DFT results

formula  symmetry  system  theory  remark  result
α-germanium  -  Y_Ge, 1×10²⁰ cm⁻³ defects in the +1 charge state, Y displaced from the lattice site on relaxation, without phonon–carrier scattering  r2SCAN + T-matrix and Boltzmann transport  this method missed its lab check on dopants that give free carriers; rough, as an atom is too loosely held to be harmonic; sensitive to a small gap between the defect's levels  avg. phonon-defect scattering rate (ΔM only, f = 0.5 THz) 0.00056 ns⁻¹; avg. phonon-defect scattering rate (ΔM only, f = 1 THz) 0.010 ns⁻¹; avg. phonon-defect scattering rate (ΔM only, f = 1.5 THz) 0.079 ns⁻¹; avg. phonon-defect scattering rate (ΔM only, f = 2 THz) 0.73 ns⁻¹; avg. phonon-defect scattering rate (ΔM only, f = 3 THz) 1.4 ns⁻¹; avg. phonon-defect scattering rate (ΔM only, f = 4 THz) 0.55 ns⁻¹
corundum (aluminium oxide)  -  Sn_Al, -1 charge state, 1 × 10²⁰ defects per cm³, excluding phonon scattering by free carriers  PBEsol (partly with r2SCAN force constants) + T-matrix and Boltzmann transport  the same calculation in r2SCAN missed its lab check on dopants that give free carriers  avg. phonon-defect scattering rate (ΔM only, f = 2 THz) 1.3 ns⁻¹; avg. phonon-defect scattering rate (ΔM only, f = 3 THz) 12 ns⁻¹; avg. phonon-defect scattering rate (ΔM only, f = 4 THz) 120 ns⁻¹; avg. phonon-defect scattering rate (ΔM only, f = 6 THz) 120 ns⁻¹; avg. phonon-defect scattering rate (ΔM only, f = 8 THz) 72 ns⁻¹; avg. phonon-defect scattering rate (ΔM only, f = 12 THz) 39 ns⁻¹
4H-SiC  P63mc  Hf on Si's site, 4H polytype, quasi-cubic (k) Si site, neutral, 1e20 defects/cm³  r2SCAN + T-matrix and Boltzmann transport  this method missed its lab check  avg. phonon-defect scattering rate (ΔM only, f = 2 THz) 3.2 ns⁻¹; avg. phonon-defect scattering rate (ΔM only, f = 3 THz) 36 ns⁻¹; avg. phonon-defect scattering rate (ΔM only, f = 4 THz) 520 ns⁻¹; avg. phonon-defect scattering rate (ΔM only, f = 6 THz) 140 ns⁻¹; avg. phonon-defect scattering rate (ΔM only, f = 8 THz) 63 ns⁻¹; avg. phonon-defect scattering rate (ΔM only, f = 12 THz) 67 ns⁻¹
cubic BAs  F-43m  H on As's site, neutral, H relaxed off the site, 1e20 defects/cm³  r2SCAN + T-matrix and Boltzmann transport  this method missed its lab check  avg. phonon-defect scattering rate (ΔM only, f = 1.5 THz) 0.20 ns⁻¹; avg. phonon-defect scattering rate (ΔM only, f = 2 THz) 0.59 ns⁻¹; avg. phonon-defect scattering rate (ΔM only, f = 3 THz) 2.7 ns⁻¹; avg. phonon-defect scattering rate (ΔM only, f = 4 THz) 8.3 ns⁻¹; avg. phonon-defect scattering rate (ΔM only, f = 6 THz) 40 ns⁻¹; avg. phonon-defect scattering rate (ΔM only, f = 8 THz) 65 ns⁻¹
rutile stannic oxide  P42/mnm  Fe_Sn, defect conc. 1E20/cm3, q = +1, 3 unpaired e⁻, excl. free-carrier scattering  HSE06 (partly with r2SCAN force constants) + T-matrix and Boltzmann transport  the same calculation in r2SCAN missed its lab check on dopants that give free carriers; leaves out scattering by the defect's spin or reorientation; the change in the bonds probably reaches beyond the atoms calculated  avg. phonon-defect scattering rate (ΔM only, f = 1.5 THz) 0.21 ns⁻¹; avg. phonon-defect scattering rate (ΔM only, f = 2 THz) 0.71 ns⁻¹; avg. phonon-defect scattering rate (ΔM only, f = 3 THz) 4.4 ns⁻¹; avg. phonon-defect scattering rate (ΔM only, f = 4 THz) 21 ns⁻¹; avg. phonon-defect scattering rate (ΔM only, f = 6 THz) 42 ns⁻¹; avg. phonon-defect scattering rate (ΔM only, f = 8 THz) 31 ns⁻¹
cubic indium sesquioxide  -  Al_In, In site with S6 symmetry, charge state +2, free-carrier scattering neglected, defect concentration 1 × 10²⁰ cm⁻³  HSE06 (partly with r2SCAN force constants) + T-matrix and Boltzmann transport  the same calculation in r2SCAN missed its lab check on dopants that give free carriers; rough, as an atom is too loosely held to be harmonic  avg. phonon-defect scattering rate (ΔM only, f = 0.5 THz) 0.0084 ns⁻¹; avg. phonon-defect scattering rate (ΔM only, f = 1 THz) 0.13 ns⁻¹; avg. phonon-defect scattering rate (ΔM only, f = 1.5 THz) 0.60 ns⁻¹; avg. phonon-defect scattering rate (ΔM only, f = 2 THz) 1.9 ns⁻¹; avg. phonon-defect scattering rate (ΔM only, f = 3 THz) 15 ns⁻¹; avg. phonon-defect scattering rate (ΔM only, f = 4 THz) 26 ns⁻¹
zinc-blende AlAs  F-43m  H on As's site, neutral, H relaxed off the site, like an interstitial beside a vacancy, 1e20 defects/cm³  PBEsol (partly with r2SCAN force constants) + T-matrix and Boltzmann transport  the same calculation in r2SCAN missed its lab check  avg. phonon-defect scattering rate (ΔM only, f = 0.5 THz) 0.018 ns⁻¹; avg. phonon-defect scattering rate (ΔM only, f = 1 THz) 0.30 ns⁻¹; avg. phonon-defect scattering rate (ΔM only, f = 1.5 THz) 1.5 ns⁻¹; avg. phonon-defect scattering rate (ΔM only, f = 2 THz) 5.6 ns⁻¹; avg. phonon-defect scattering rate (ΔM only, f = 3 THz) 41 ns⁻¹; avg. phonon-defect scattering rate (ΔM only, f = 4 THz) 88 ns⁻¹
rock-salt magnesia  -  N_O, neutral charge state, 1 unpaired electron, defect concentration 1 × 10²⁰ cm⁻³  HSE06 (partly with r2SCAN force constants) + T-matrix and Boltzmann transport  the same calculation in r2SCAN missed its lab check; leaves out scattering by the defect's spin or reorientation; the change in the bonds probably reaches beyond the atoms calculated  avg. phonon-defect scattering rate (ΔM only, f = 2 THz) 0.00056 ns⁻¹; avg. phonon-defect scattering rate (ΔM only, f = 3 THz) 0.0027 ns⁻¹; avg. phonon-defect scattering rate (ΔM only, f = 4 THz) 0.0079 ns⁻¹; avg. phonon-defect scattering rate (ΔM only, f = 6 THz) 0.033 ns⁻¹; avg. phonon-defect scattering rate (ΔM only, f = 8 THz) 0.050 ns⁻¹; avg. phonon-defect scattering rate (ΔM only, f = 12 THz) 3.4 ns⁻¹
wurtzite beryllia  -  As_O, -1 charge state, 1 × 10²⁰ defects per cm³, excluding phonon scattering by free carriers  r2SCAN + T-matrix and Boltzmann transport  this method missed its lab check on dopants that give free carriers; the change in the bonds probably reaches beyond the atoms calculated  avg. phonon-defect scattering rate (ΔM only, f = 3 THz) 3.2 ns⁻¹; avg. phonon-defect scattering rate (ΔM only, f = 4 THz) 16 ns⁻¹; avg. phonon-defect scattering rate (ΔM only, f = 6 THz) 280 ns⁻¹; avg. phonon-defect scattering rate (ΔM only, f = 8 THz) 150 ns⁻¹; avg. phonon-defect scattering rate (ΔM only, f = 12 THz) 54 ns⁻¹; avg. phonon-defect scattering rate (ΔM only, f = 16 THz) 77 ns⁻¹
cubic aluminum antimonide  -  Ge_Sb, -1 charge state, 1 × 10²⁰ defects per cm³, excluding phonon scattering by free carriers  r2SCAN + T-matrix and Boltzmann transport  this method missed its lab check on dopants that give free carriers  avg. phonon-defect scattering rate (ΔM only, f = 0.5 THz) 0.011 ns⁻¹; avg. phonon-defect scattering rate (ΔM only, f = 1 THz) 0.20 ns⁻¹; avg. phonon-defect scattering rate (ΔM only, f = 1.5 THz) 1.6 ns⁻¹; avg. phonon-defect scattering rate (ΔM only, f = 2 THz) 7.8 ns⁻¹; avg. phonon-defect scattering rate (ΔM only, f = 3 THz) 36 ns⁻¹
monoclinic gallia  -  Ta_Ga, 1×10²⁰ defects per cm³ on octahedral gallium sites, each of charge +2, ignoring scattering by free electrons and holes  PBEsol (partly with r2SCAN force constants) + T-matrix and Boltzmann transport  the same calculation in r2SCAN missed its lab check on dopants that give free carriers; the longest shear waves are probably too slow  avg. phonon-defect scattering rate (ΔM only, f = 1 THz) 0.28 ns⁻¹
wurtzite InN  P63mc  Mg on In's site, charge -1, no free-carrier scattering, 1e20 defects/cm³  r2SCAN + T-matrix and Boltzmann transport  this method missed its lab check on dopants that give free carriers  avg. phonon-defect scattering rate (ΔM only, f = 0.5 THz) 0.012 ns⁻¹; avg. phonon-defect scattering rate (ΔM only, f = 1 THz) 0.18 ns⁻¹; avg. phonon-defect scattering rate (ΔM only, f = 1.5 THz) 0.85 ns⁻¹; avg. phonon-defect scattering rate (ΔM only, f = 2 THz) 2.5 ns⁻¹; avg. phonon-defect scattering rate (ΔM only, f = 3 THz) 20 ns⁻¹; avg. phonon-defect scattering rate (ΔM only, f = 4 THz) 49 ns⁻¹
zinc-blende gallium(III) arsenide  -  Ni_Ga, defect conc. 1E20/cm3, q = -1, 2 unpaired e⁻, excl. free-carrier scattering  r2SCAN + T-matrix and Boltzmann transport  this method missed its lab check on dopants that give free carriers; leaves out scattering by the defect's spin or reorientation  avg. phonon-defect scattering rate (ΔM only, f = 0.5 THz) 0.00028 ns⁻¹; avg. phonon-defect scattering rate (ΔM only, f = 1 THz) 0.0053 ns⁻¹; avg. phonon-defect scattering rate (ΔM only, f = 1.5 THz) 0.041 ns⁻¹; avg. phonon-defect scattering rate (ΔM only, f = 2 THz) 0.31 ns⁻¹; avg. phonon-defect scattering rate (ΔM only, f = 3 THz) 1.3 ns⁻¹; avg. phonon-defect scattering rate (ΔM only, f = 4 THz) 0.20 ns⁻¹
2H-aluminum nitride  -  Mn_Al, defect conc. 1E20/cm3, q = -1, 5 unpaired e⁻, excl. free-carrier scattering  r2SCAN + T-matrix and Boltzmann transport  this method missed its lab check on dopants that give free carriers; leaves out scattering by the defect's spin or reorientation  avg. phonon-defect scattering rate (ΔM only, f = 2 THz) 0.13 ns⁻¹; avg. phonon-defect scattering rate (ΔM only, f = 3 THz) 0.81 ns⁻¹; avg. phonon-defect scattering rate (ΔM only, f = 4 THz) 3.4 ns⁻¹; avg. phonon-defect scattering rate (ΔM only, f = 6 THz) 49 ns⁻¹; avg. phonon-defect scattering rate (ΔM only, f = 8 THz) 52 ns⁻¹; avg. phonon-defect scattering rate (ΔM only, f = 12 THz) 40 ns⁻¹
beta-silicon nitride  -  P_Si, 1×10²⁰ cm⁻³ defects in the -1 charge state, P displaced on relaxation into an interstitial–vacancy-like pair, without phonon–carrier scattering  HSE06 (partly with r2SCAN force constants) + T-matrix and Boltzmann transport  the same calculation in r2SCAN missed its lab check on dopants that give free carriers; this method makes the pure crystal's conductivity far too high  avg. phonon-defect scattering rate (ΔM only, f = 2 THz) 0.0014 ns⁻¹; avg. phonon-defect scattering rate (ΔM only, f = 3 THz) 0.0095 ns⁻¹; avg. phonon-defect scattering rate (ΔM only, f = 4 THz) 0.024 ns⁻¹; avg. phonon-defect scattering rate (ΔM only, f = 6 THz) 0.18 ns⁻¹; avg. phonon-defect scattering rate (ΔM only, f = 8 THz) 0.63 ns⁻¹; avg. phonon-defect scattering rate (ΔM only, f = 12 THz) 0.77 ns⁻¹
ZB indium(III) phosphide  -  F_P, 1×10²⁰ cm⁻³ defects in the +2 charge state, F displaced from the lattice site on relaxation, without phonon–carrier scattering  PBEsol (partly with r2SCAN force constants) + T-matrix and Boltzmann transport  the same calculation in r2SCAN missed its lab check on dopants that give free carriers; rough, as an atom is too loosely held to be harmonic  avg. phonon-defect scattering rate (ΔM only, f = 0.5 THz) 0.00064 ns⁻¹; avg. phonon-defect scattering rate (ΔM only, f = 1 THz) 0.013 ns⁻¹; avg. phonon-defect scattering rate (ΔM only, f = 1.5 THz) 0.14 ns⁻¹; avg. phonon-defect scattering rate (ΔM only, f = 2 THz) 0.53 ns⁻¹; avg. phonon-defect scattering rate (ΔM only, f = 3 THz) 0.071 ns⁻¹
wurtzite zinc(II) oxide  P63mc  Ti_Zn, +2 charge state, 1 × 10²⁰ defects per cm³, excluding phonon scattering by free carriers  PBEsol (partly with r2SCAN force constants) + T-matrix and Boltzmann transport  the same calculation in r2SCAN missed its lab check on dopants that give free carriers  avg. phonon-defect scattering rate (ΔM only, f = 1.5 THz) 0.070 ns⁻¹; avg. phonon-defect scattering rate (ΔM only, f = 2 THz) 0.24 ns⁻¹; avg. phonon-defect scattering rate (ΔM only, f = 3 THz) 3.1 ns⁻¹; avg. phonon-defect scattering rate (ΔM only, f = 4 THz) 6.8 ns⁻¹
rhombohedral indium gallium zinc oxide  R3m  Mg_Ga, ordered model, q = -1, n_def = 1×10²⁰ cm⁻³, without phonon-carrier scattering  r2SCAN + T-matrix and Boltzmann transport  this method missed its lab check on dopants that give free carriers; the real, disordered material conducts heat much less well  avg. phonon-defect scattering rate (ΔM only, f = 0.5 THz) 0.0024 ns⁻¹; avg. phonon-defect scattering rate (ΔM only, f = 1 THz) 0.036 ns⁻¹; avg. phonon-defect scattering rate (ΔM only, f = 1.5 THz) 0.18 ns⁻¹; avg. phonon-defect scattering rate (ΔM only, f = 2 THz) 0.51 ns⁻¹; avg. phonon-defect scattering rate (ΔM only, f = 3 THz) 0.91 ns⁻¹; avg. phonon-defect scattering rate (ΔM only, f = 4 THz) 3.0 ns⁻¹
zinc-blende GeSi  F-43m  B on Si's site, ordered model, charge -1, no free-carrier scattering, 1e20 defects/cm³  r2SCAN + T-matrix and Boltzmann transport  this method missed its lab check on dopants that give free carriers; the real, disordered material conducts heat much less well  avg. phonon-defect scattering rate (ΔM only, f = 0.5 THz) 0.00054 ns⁻¹; avg. phonon-defect scattering rate (ΔM only, f = 1 THz) 0.0089 ns⁻¹; avg. phonon-defect scattering rate (ΔM only, f = 1.5 THz) 0.048 ns⁻¹; avg. phonon-defect scattering rate (ΔM only, f = 2 THz) 0.18 ns⁻¹; avg. phonon-defect scattering rate (ΔM only, f = 3 THz) 2.0 ns⁻¹; avg. phonon-defect scattering rate (ΔM only, f = 4 THz) 3.4 ns⁻¹
diamond cubic silicon  Fd-3m  Ga_Si, -1 charge state, 1 × 10²⁰ defects per cm³, excluding phonon scattering by free carriers  HSE06 (partly with r2SCAN force constants) + T-matrix and Boltzmann transport  the same calculation in r2SCAN missed its lab check on dopants that give free carriers  avg. phonon-defect scattering rate (ΔM only, f = 1 THz) 0.062 ns⁻¹; avg. phonon-defect scattering rate (ΔM only, f = 1.5 THz) 0.37 ns⁻¹; avg. phonon-defect scattering rate (ΔM only, f = 2 THz) 1.5 ns⁻¹; avg. phonon-defect scattering rate (ΔM only, f = 3 THz) 28 ns⁻¹; avg. phonon-defect scattering rate (ΔM only, f = 4 THz) 75 ns⁻¹; avg. phonon-defect scattering rate (ΔM only, f = 6 THz) 36 ns⁻¹
diamond (carbon)  -  Ir_C, +1 charge state, 1 × 10²⁰ defects per cm³, excluding phonon scattering by free carriers  PBEsol (partly with r2SCAN force constants) + T-matrix and Boltzmann transport  the same calculation in r2SCAN missed its lab check on dopants that give free carriers; from a small supercell, whose images affect the defect strongly  avg. phonon-defect scattering rate (ΔM only, f = 4 THz) 35 ns⁻¹; avg. phonon-defect scattering rate (ΔM only, f = 6 THz) 1500 ns⁻¹; avg. phonon-defect scattering rate (ΔM only, f = 8 THz) 190 ns⁻¹; avg. phonon-defect scattering rate (ΔM only, f = 12 THz) 70 ns⁻¹; avg. phonon-defect scattering rate (ΔM only, f = 16 THz) 54 ns⁻¹; avg. phonon-defect scattering rate (ΔM only, f = 24 THz) 80 ns⁻¹
gallium antimonide-I  -  Mg_Ga, -1 charge state, 1 × 10²⁰ defects per cm³, excluding phonon scattering by free carriers  HSE06 (partly with r2SCAN force constants) + T-matrix and Boltzmann transport  the same calculation in r2SCAN missed its lab check on dopants that give free carriers  avg. phonon-defect scattering rate (ΔM only, f = 0.5 THz) 0.0068 ns⁻¹; avg. phonon-defect scattering rate (ΔM only, f = 1 THz) 0.14 ns⁻¹; avg. phonon-defect scattering rate (ΔM only, f = 1.5 THz) 1.6 ns⁻¹; avg. phonon-defect scattering rate (ΔM only, f = 2 THz) 9.5 ns⁻¹; avg. phonon-defect scattering rate (ΔM only, f = 3 THz) 7.5 ns⁻¹
zinc-blende AlP  F-43m  Mo on Al's site, charge +1, 2 unpaired electrons, no free-carrier scattering, 1e20 defects/cm³  r2SCAN + T-matrix and Boltzmann transport  this method missed its lab check on dopants that give free carriers; leaves out scattering by the defect's spin or reorientation  avg. phonon-defect scattering rate (ΔM only, f = 1 THz) 0.26 ns⁻¹; avg. phonon-defect scattering rate (ΔM only, f = 1.5 THz) 1.8 ns⁻¹; avg. phonon-defect scattering rate (ΔM only, f = 2 THz) 10 ns⁻¹; avg. phonon-defect scattering rate (ΔM only, f = 3 THz) 190 ns⁻¹; avg. phonon-defect scattering rate (ΔM only, f = 4 THz) 76 ns⁻¹; avg. phonon-defect scattering rate (ΔM only, f = 6 THz) 50 ns⁻¹
zinc-blende boron phosphide  -  W_B, defect conc. 1E20/cm3, q = +1, 2 unpaired e⁻, excl. free-carrier scattering  r2SCAN + T-matrix and Boltzmann transport  this method missed its lab check on dopants that give free carriers; leaves out scattering by the defect's spin or reorientation  avg. phonon-defect scattering rate (ΔM only, f = 1.5 THz) 1.5 ns⁻¹; avg. phonon-defect scattering rate (ΔM only, f = 2 THz) 6.7 ns⁻¹; avg. phonon-defect scattering rate (ΔM only, f = 3 THz) 150 ns⁻¹; avg. phonon-defect scattering rate (ΔM only, f = 4 THz) 660 ns⁻¹; avg. phonon-defect scattering rate (ΔM only, f = 6 THz) 78 ns⁻¹; avg. phonon-defect scattering rate (ΔM only, f = 8 THz) 69 ns⁻¹